MoZn7 (Fm-3m), holes by HSE06 with spin–orbit coupling -> thermopower at 600 K for a doping level of 1e+18 cm⁻³ 3 μV/K, thermopower at 600 K for a doping level of 1e+19 cm⁻³ 3 μV/K, thermopower at 600 K for a doping level of 1e+20 cm⁻³ 3 μV/K, thermopower at 600 K for a doping level of 1e+21 cm⁻³ 3 μV/K
TlRbO2 (R-3m, rhombohedral) by r2SCAN meta-GGA -> mean atomic volume 16.8 Å3/atom
ordered Mg0.8Zn0.2O (C2/m, monoclinic) by r2SCAN meta-GGA -> largest ωLO among the polar modes 693 cm-1
AlGaMgTeSe3 (P1, triclinic), T/K = 600 by r2SCAN+rVV10 -> κ_lat 3.1 W/m-K, lattice thermal conductivity without isotope scattering 3.1 W/m-K, κph with boundary scattering for 100 nm grains 2.1 W/m-K, thermal diffusivity α (lattice only) 2.1 mm²/s, heat capacity at constant volume (Cv) 1.51 MJ/(m³ K), mode-heat-capacity-weighted average anharmonic linewidth as a percentage of frequency 2.1
calcium hexaborate (P21/c, monoclinic), T/K = 300 by r2SCAN meta-GGA -> median speed of heat-carrying phonons along the lowest-κ direction 1.5 km s⁻¹, median lifetime of heat-carrying phonons along the direction of lowest thermal conductivity 4.1 ps
h-BN (P63/mmc) by r2SCAN+rVV10 -> vibrational contribution to the free energy at 50 K 156 meV per atom, vibrational contribution to the free energy at 100 K 156 meV per atom, vibrational contribution to the free energy at 200 K 153 meV per atom, vibrational contribution to the free energy at 298 K 147 meV per atom, vibrational contribution to the free energy at 600 K 110 meV per atom, vibrational contribution to the free energy at 1000 K 18 meV per atom
AgBiF4 (P4/mmm) by r2SCAN meta-GGA -> largest ωLO among the polar modes 369 cm-1
Ba2Zn2O2TeSe (P3m1) by r2SCAN meta-GGA -> highest phonon frequency ω_max 586 cm-1, maximum ωLO(Γ) 586 cm-1, first moment of the normalized phonon density of states 178 cm-1, Debye temperature from the mean lattice vibrational frequency 341 K, maximum phonon gap width Δω_max 141 cm-1, vibrational energy at 0 K 33.1 meV per atom
ZrMnLa2S6 (P21/c, monoclinic), T/K = 300 by r2SCAN meta-GGA -> κL along a 1.4 W/m-K, lattice thermal conductivity along the b axis 1.6 W/m-K, lattice part of the thermal conductivity along c 1.5 W/m-K
Ba4Au2AsP (P2/m) by HSE06 hybrid DFT -> optical permittivity ε_opt 8.90, refractive index n 2.98, birefringence 0.146, below-gap reflectance 0.248, electronic polarizability αe 50.4 Å³ per formula unit
Cr2ScAgO8 (I-4m2, tetragonal), T/K = 300 by r2SCAN meta-GGA -> median mean free path (MFP) of heat-conducting phonons 4.2 nm, median velocity of the phonons responsible for heat conduction 2.5 km s⁻¹, median phonon lifetime (heat-carrying modes) 1.5 ps
WAlLaO6 (P312, trigonal) by r2SCAN meta-GGA (remark: signs depend on the cell's orientation) -> electro-optic tensor element r22 6.08 pm/V, electro-optic tensor element r41 -0.22 pm/V